DFT results

According to HSE06@PBE, a (010) film of InAl2P3 (about 12 Å thick ({110} on the underlying cubic axes), with As for the outermost P) has a CBM depth below vacuum of 4.04 eV.